First-principles data

cubic Li4HfTi3Rh4Pb4 [P-43m, cubic] / DFT-PBEsol / bulk modulus K 129 GPa